1. FePd2Ni (space group P4/mmm): EAM (force field) (remark: doubtful: the cell and its end members may not have kept one structure) energy of mixing from Ni3Fe and Pd3Fe in the Pm-3m structure 29.26 meV/atom